Calculated properties

DFT (LDA) gives a 5-layer stack of WSe2 in AbA BaB CbC BcB CbC stacking (sites lettered from the bottom, anions in capitals) (remark: not checked against measurements) an in-plane lattice parameter a constrained to the monolayer value of 3.252 Å, a change in electrostatic potential from the bottom vacuum to the top vacuum of 65.1 mV and an OOP 2D polarization (positive when pointing up) of 0.576 pC/m.
LAK on r2SCAN geometries gives a Ga atom (neighbours O at 1.80, 1.84 and 1.87 Å; H at 1.72 Å; nearest metal In at 3.15 Å; 1.72 Å from the defect) at an O vacancy holding one H (charge -1; as H on metal; the missing O was bonded to 2 In, 1 Ga and 1 Zn; nearest metals Zn at 1.9 Å, Ga at 2.0 Å, In at 2.6 Å, In at 2.8 Å and Ga at 3.2 Å) in amorphous InGaZnO4 of low density (5.53 g/cm³) (remark: such values missed their lab check; a learned potential made the glass; metals trap two of the electrons, and in HSE06 such forms are almost never as stable as charge +1) a ⁷¹Ga C_Q of -23.7 MHz and an asymmetry parameter η of the electric field gradient tensor of 0.63.
ωB97M-V//ωB97X-D3(BJ) gives YCl3⁻ formation through loss of neutral AsH3 in DEA to gaseous YCl3(AsH3) (remark: not checked against measurements) a thermochemical threshold at 0 K of -0.74 eV.
ωB97M-V//ωB97X-D3(BJ) predicts that the gas-phase reaction MoH2Cp2 + B(OH)(OSiH3)2 → MoH(OB(OSiH3)2)Cp2 + H2 (second reactant: a molecular model of boron's hydroxyl; surface modeled: silica) (remark: not checked against measurements) has an enthalpy of reaction at 298 K of 5.9 kJ/mol, a Gibbs free energy of the products relative to the reactants at 100 °C and 1 bar of 31.1 kJ/mol, a Gibbs free energy of the products relative to the reactants at 200 °C and 1 bar of 38.4 kJ/mol, a Gibbs free energy of the products relative to the reactants at 300 °C and 1 bar of 45.6 kJ/mol and a Gibbs free energy of the products relative to the reactants at 400 °C and 1 bar of 52.6 kJ/mol.
ωB97M(2)//PBE0-D3(BJ) gives the gas-phase reaction WBr5 + SiH4 → WHBr4 + SiH3Br (remark: not checked against measurements; spin-orbit coupling is treated only roughly) a reaction enthalpy at 298 K of 11.3 kJ/mol.
harmonic transition-state theory on RPBE//rev-vdW-DF2 predicts that the elementary step CHC(O)O* + * → CC(O)O* + H* on Mo(110) has a log10 of the forward rate constant in s⁻¹ at 200 °C of 2.8, a log10 of the forward rate constant in s⁻¹ at 300 °C of 4.5, a log10 of the forward rate constant in s⁻¹ at 400 °C of 5.7 and a log10 of the reverse rate constant in s⁻¹ at 300 °C, per site at unit coverages of 4.6.
CCSD(T)//ωB97X-D3(BJ) gives the gas-phase dissociative ionization e⁻ + AsCl2(NEtMe) → AsCl(NEtMe) + Cl⁺ + 2 e⁻ (remark: not checked against measurements) a thermochemical threshold at 0 K of 16.23 eV.
HISS predicts that N on O's site in amorphous In-Ga-Zn oxide (In:Ga:Zn = 1:1:4) (at an O site originally bonded to Ga at 1.82 Å, Zn at 1.90 Å, Zn at 1.94 Å) (remark: a learned potential made the glass; not checked against measurements, and a related check on crystals missed; a single hole may be bound too weakly; one site in one model) has a U_eff of 0.75 eV.
DFT (r2SCAN) gives monoclinic ZrO2, space group P21/c, doped with barium (3.12% of cation sites) and containing 1.56% compensating oxygen vacancies (epitaxially strained to the (001) plane of the polar phase at +2% biaxial strain, in its own lowest-energy orientation, single Zr31BaO63 SQS) (remark: not checked against measurements) a mean static dielectric constant at fixed strain of 20.5, a static out-of-plane κ at fixed strain, long and twofold axes in the film plane of 22.7, a direction-averaged optical permittivity of 4.81, a smallest principal component of the clamped static dielectric tensor of 17.4, an intermediate principal component of the static permittivity tensor (clamped) of 21.2 and a largest eigenvalue of the static dielectric tensor at fixed strain of 22.8.
r2SCAN ΔSCF on r2SCAN+rVV10 geometries predicts that a surface O atom (bonded to 2 Al, and to Al of the adsorbate; accepting an H bond from O; level with the adsorbate-free surface's top heavy atom; one of 2 alike) beside the adsorbed product of the step (O)2AlMe* + H2O → (O)2Al(OH)* + CH4 (earlier: AlMe3 monomer binds at O-H and loses Me as CH4, then the grafted group loses Me as CH4 to another O-H) on hydroxylated α-Al2O3(0001), with 15.3 bridging OH per nm² (coverage 0.73 per nm²) (remark: its lab check passed, but had no case like this; the product may have lower forms) has a binding energy E_b of the oxygen 1s level with respect to the vacuum level of the surface without adsorbates (calibrated to one measured line) of 534.02 eV, a ΔE_B(O 1s) relative to the substrate line of -0.22 eV, an initial-state contribution to the substrate-referenced oxygen 1s binding-energy shift of -0.60 eV and a final-state contribution to the O 1s core-level shift relative to the substrate peak of 0.38 eV.
LAK ΔSCF on r2SCAN geometries gives an In atom (neighbours O at 2.06, 2.09, 2.15, 2.17 and 2.19 Å; nearest metal Zn at 2.98 Å; 2.52 Å from the defect) at interstitial H (charge +1; as a hydroxyl; nearest metals In at 2.5 Å, In at 2.7 Å, In at 2.7 Å, Zn at 2.8 Å and Zn at 3.0 Å) in amorphous In-Ga-Zn-O (In:Ga:Zn = 5:1:6) (remark: not checked against measurements; a learned potential made the glass; without the cell's charged background, about 0.2 eV higher per unit of positive charge) a ΔE_B(In 3d) with respect to the pristine-film In average of 0.18 eV.
ωB97M-V//ωB97X-D3(BJ) predicts that the gas-phase dissociation Ru(acac)(cod)⁺ → Ru(cod) + acac⁺ (rearranged) (acac: acetylacetonato, cod: 1,5-cyclooctadiene) (remark: not checked against measurements) has a ΔE_diss(0 K) of 6.06 eV.